Computed values

Crystal; Space group; Case; Method; Result
Li3PS4; I-43m, cubic; -; PBEsol; "lowest q = 0 optical phonon frequency ν_opt (minus sign if imaginary) 48.52 1/cm; relative permittivity ε_r (electronic contribution, averaged over directions) 5.510; directionally averaged long-wavelength refractive index 2.347; optical birefringence (extraordinary minus ordinary) 0.000"
α-GeTe; R3m; +1.5% shear strain between [0001] and [1-100]; PET-OMAD-S (machine-learned potential); lowest q = 0 optical phonon frequency ν_opt (minus sign if imaginary) 72.41 1/cm
GaAg2Sr; R-3m, rhombohedral; -; PET-OMAD-S (machine-learned potential); lowest q = 0 optical phonon frequency ν_opt (minus sign if imaginary) 33.63 1/cm
Ta4W; I4/m; -; EAM (force field); lowest q = 0 optical phonon frequency ν_opt (minus sign if imaginary) 106.8 1/cm
SrZrN2; P4/nmm; -; PET-OMat-S (machine-learned potential); "lowest q = 0 optical phonon frequency ν_opt (minus sign if imaginary) 75.20 1/cm; isotropic average of the lattice thermal conductivity tensor at 300 K 3.476 W m-1 K-1; basal-plane (⊥ c) lattice thermal conductivity at T = 300 K 3.916 W m-1 K-1; lattice contribution to the c-axis thermal conductivity at 300 K 2.597 W m-1 K-1; directionally averaged lattice thermal conductivity at 300 K without isotope scattering 3.490 W m-1 K-1"
AuFe4Zr; F-43m, cubic; -; EAM (force field); lowest q = 0 optical phonon frequency ν_opt (minus sign if imaginary) 130.9 1/cm
W2Pt; I4/mcm; on the lattice of W2Co; r2SCAN; lowest q = 0 optical phonon frequency ν_opt (minus sign if imaginary) 93.29 1/cm
Ca3Sb2S4Te2; R-3m, rhombohedral; -; HSE06+D3(BJ); lowest q = 0 optical phonon frequency ν_opt (minus sign if imaginary) 29.79 1/cm